At the SCAN level, Al2 Ga1 Mg1 [I-4m2] shows a calculated energy band gap of 0.00 eV. According to r2SCAN meta-GGA, La1 Pb1 Ru1 Si1 [P21/m] (-1% strain applied along the [010] axis) has a D(E) averaged from about 0.2 eV below to about 0.2 eV above EF of 0.400 states/eV per atom, an E_strained − E_unstrained of 0.835 meV per atom and a uniaxial stress σ (positive in tension) of -1.191 GPa. According to AM05, Ge1 La1 Mn1 [Pmmn] (up-down-up-down spin configuration) has a net magnetization of 0.00 μ_B/atom. At the MACE-MPA-0 (machine-learned potential) level, Ca2Ni2Al [Immm] (remark: without LO-TO splitting) shows a maximum zone-center phonon frequency (no LO-TO splitting) of 295 cm^-1. According to mBJ, ilmenite-type MgGeO3 (-0.5% strain applied along the [1-100] axis) (remark: doubtful) has a harmonic mean of the directional hole effective masses of 2.202 m_0. According to EAM (force field), Co9 Ta2 W1 [R3m] has a mean atomic volume of 12.2 Å3/atom. According to DFT-LDA, Mo2 Pt1 Se2 Te4 [P-6m2] ((0001) biaxial strain, ε = -2%) has a D(E) averaged from about 0.2 eV below to about 0.2 eV above EF of 0.379 states/eV per atom. At the HSE06 hybrid DFT level, Cd4 Hf3 O12 Sn1 [P-1] (-1.5% strain applied along the [001] axis) shows an optical absorption threshold at 10 per micron of 5.041 eV, a reflectance (589 nm) of 11.91 %, an index of refraction n for 589 nm light of 2.054, a k (589 nm) of 0.000, an index of refraction n for 193 nm light of 2.554 and a k (193 nm) of 0.431. According to rVV10, In2 N3 P3 Sb4 [P3m1] has a mean atomic volume of 23.1 Å3/atom. At the EV93 level, Al4 Ba1 Ca1 O8 [Pm] (-2.25% biaxial (100) strain at constant perpendicular cell length) shows a calculated min. direct gap of 5.076 eV. At the v2-sregTM level, Ag2 Cu1 In2 [P-3m1] shows a D(E) averaged from about 0.2 eV below to about 0.2 eV above EF of 0.249 states/eV per atom. At the DFT-LDA level, B1 Mg2 Pt4 [Cmmm] (under an applied pressure of 3 GPa) shows a D(E) averaged from about 0.2 eV below to about 0.2 eV above EF of 0.300 states/eV per atom.